{"compound": "(001) B1 ZrN surface", "system": "11.4 Å thick", "method": "PBEsol", "surface energy [J/m2]": 1.6}
{"compound": "face-centered cubic Pt", "system": "neutral monovacancy (V_{Pt}), 27-atom supercell", "method": "WC", "density of states within about 0.4 eV of the Fermi level [states/eV per atom]": 1.473}
{"compound": "AlBNP", "space_group": "P3m1", "system": "(11-20) surface, 4.8 Å film", "method": "HSE06@PBE", "theoretical smallest direct gap [eV]": 2.470}
{"compound": "orthorhombic FeMoAs2", "space_group": "#31", "method": "PET-OMat-S (machine-learned potential)", "energy of formation [eV/atom]": -0.2}